DFT results

| compound | space group | case | method | remark | min. Si-Si distance at max. stress (neighbors defined at zero strain) [Å] | largest separation of initially neighboring silicon atoms at the highest stress reached [Å] | shortest interatomic distance d(Ni–Si) at the highest stress for pairs that were neighbours before straining [Å] | length of the longest original Ni–Si bond at the stress maximum [Å] |
|---|---|---|---|---|---|---|---|---|
| cubic Ni1 Si2 | Fm-3m, No. 225 | CaF2-type, under uniaxial tensile stress along [111] | DFT-r2SCAN | past the first instability in r2SCAN | 2.43 | 3.43 | 2.47 | 2.67 |